Q: What does r²SCAN give for ZrNb12N [I4/mmm]?
A: The density ρ is 8.34 g/cm³, the energy relative to competing phases is 15 meV per atom, the cohesive energy (E_coh) is 6.53 eV per atom and the DOS at the Fermi level is 1.15 per eV per atom.

Q: What does r2SCAN+U give for CmVO4 [P21/c] (temperature: 300) (remark: without scattering by spins)?
A: The maximum directional κL at 300 K from the r2SCAN+U phonon Boltzmann transport equation is 2.40 W/m·K, the average lattice thermal conductivity of the isotopically pure crystal at 300 K (BTE, r2SCAN+U) is 2.13 W/m·K, the κL along a at 300 K (BTE, r2SCAN+U) is 1.95 W/m·K, the lattice contribution to the thermal conductivity along b at 300 K (Peierls–Boltzmann equation, r2SCAN with a Hubbard U correction) is 2.04 W/m·K and the c-axis lattice thermal conductivity at 300 K from the Boltzmann transport equation with r2SCAN+U is 2.40 W/m·K.

Task: estimate the Boltzmann equation in r2SCAN result for B12 Ca1 Eu1 N8 O8 [C2] (temperature: 300) (remark: without scattering by spins).
Answer: orientation-averaged phonon thermal conductivity at 300 K from r²SCAN Boltzmann transport calculations 7.91 W/m·K, minimum over directions of the r2SCAN lattice thermal conductivity (LTC) at 300 K 1.95 W/m·K and maximum-to-minimum directional phonon thermal conductivity ratio at 300 K from the r²SCAN functional 8.8

Task: estimate the r2SCAN+rVV10, Reuss's bound at 300 K result for cubic sodium bismuthide.
Answer: bulk modulus in the Reuss approximation at 300 K using r²SCAN with van der Waals corrections 18.9 GPa